DFT results

## YSc₂InN₄ (yttrium scandium indium nitride) (space group P2/m), -1% uniaxial strain along [001]
PBE results
conduction-band effective mass: 0.30 m₀